First-principles data

NaGeSbO5 [C2/c] | r2SCAN, averaged at 300 K | avg. mh* 3.20 m0
LuInGa2O6 [Ibca] | r2SCAN, averaged at 300 K | avg. mh* 4.14 m0
BiSiTe3 [R-3] | r2SCAN, averaged at 300 K | avg. mh* 0.42 m0
rubidium copper palladium chloride Rb2CuPdCl5 [P4/mmm] | a calculation of effective masses (r2SCAN on HSE06's structure, without spin-orbit coupling) | avg. mh* 1.04 m0 | electron DOS mass 0.53 m0 | effective electron mass mn* in the direction of lowest mass 0.52 m0 | effective electron mass mn* in the direction of largest mass 0.55 m0 | splitting between the lowest and next conduction bands at the conduction band minimum 3.53 eV | density of states effective mass of holes mdh 2.24 m0
Nb2S4IBr3 [Cm] | r2SCAN+rVV10, averaged at 300 K | avg. mh* 0.83 m0
chalcopyrite ZGP | a calculation of effective masses (r2SCAN on HSE06's structure, without spin-orbit coupling) | avg. mh* 0.39 m0 | electron DOS mass 1.11 m0 | effective electron mass mn* in the direction of lowest mass 0.31 m0 | effective electron mass mn* in the direction of largest mass 0.47 m0 | splitting between the lowest and next conduction bands at the conduction band minimum 0.39 eV | density of states effective mass of holes mdh 0.48 m0 [observed: hole mass 0.5 m_e (chalcopyrite)]
AgFeSe2 [P-4m2] | r2SCAN+rVV10, averaged at 300 K | avg. mh* 0.99 m0
barium manganese zinc phosphide BaMnZnP2 [I-4m2] | r2SCAN, averaged at 300 K | avg. mh* 0.48 m0